Computed values

Crystal & Space group & Theory & Remark & E$_f$ [eV atom⁻¹] \\
\hline
CaCl$_4$Cs$_2$ & I4/mmm & vdW-DF3-opt2 & - & -2.43 \\
Ti4HfRu & P4/mmm & HSE06 & - & -0.26 \\
Cd$_2$La$_3$ & I4/mmm & AM05 & - & -0.24 \\
ScPt5Al2 & I4/mmm & r2SCAN & - & -1.15 \\
As$_3$In$_5$O$_2$S & Pmm2 & r2SCAN & - & -0.66 \\
Cd$_3$STe$_2$ & C2 & PBEsol & doubtful: it relaxed to a cell whose proportions differ from the given one's by over 8% & -0.36 \\
ordered InP$_{0.75}$As$_{0.25}$ & P3m1 & PBEsol+D3(BJ) & - & -0.13 \\
AsHf$_4$N$_2$Te & P$\bar{6}$m2 & r2SCAN & - & -1.25 \\
B$_2$CuHf$_2$ & Cmmm & PET-OMAD-S (machine-learned potential) & - & -0.68 \\
ordered Ge$_{0.75}$Sn$_{0.25}$ & P$\bar{4}$m2 & r2SCAN & - & 0.05 \\
BeZnPbTe$_3$ & Cc & PBEsol & - & -0.25 \\
PdRhZn$_2$ & P4/mmm & WC & doubtful: it includes the strain energy of another functional's geometry & -0.52 \\
MgPZr$_3$ & Pm$\bar{3}$m & r2SCAN & - & -0.42 \\
BaAuZn2Si & I4mm & r2SCAN & - & -0.45 \\
MoSi$_8$VW$_2$ & Cmmm & PBEsol & - & -0.51 \\
NaSbSn & R3m & vdW-DF2 & doubtful: it relaxed to a cell whose proportions differ from the given one's by over 8% & -0.30 \\
B$_2$CSe & I$\bar{4}$2d & PBEsol & - & 0.04 \\
Li$_4$P$_2$Sr & R$\bar{3}$m & PBEsol & - & -0.85 \\
In4Al2N5As & P3m1 & rev-vdW-DF2 & doubtful: it includes the strain energy of another functional's geometry & -0.28 \\
Al$_2$As$_3$Ga & Immm & r2SCAN & - & -0.19 \\
In$_3$NO$_3$ & R$\bar{3}$m & r2SCAN & - & -1.31 \\
NiPdPt$_2$V$_2$ & Pmm2 & PBEsol & - & -0.45 \\
Zr2Se & P63/mmc & MACE-MPA-0 (machine-learned potential) & - & -0.85 \\
KNaTeCl6 & P312 & PBEsol & - & -1.26 \\
TaSe2F & Imma & SevenNet-0 (machine-learned potential) & - & -1.03 \\
SnTe$_8$V$_4$ & F$\bar{4}$3m & PBEsol & - & -0.28 \\
Ag$_8$Pd & I4/mmm & r²SCAN-L & - & -0.03 \\
Br$_2$HgI$_2$Ti$_2$ & C2/m & BEEF-vdW & doubtful: it relaxed to a cell whose proportions differ from the given one's by over 8% & -0.91 \\
AsBIn$_4$P$_2$Sb$_2$ & Cm & mBEEF & doubtful: it includes the strain energy of another functional's geometry & -0.10 \\
RbNaLi2Te2 & P4mm & PET-OMat-S (machine-learned potential) & - & -1.02 \\
Cu$_3$In & Pm$\bar{3}$m & r²SCAN+rVV10 & - & 0.02 \\
HfSe$_5$SnTeZr & Cm & r²SCAN+D3(BJ) & - & -1.09 \\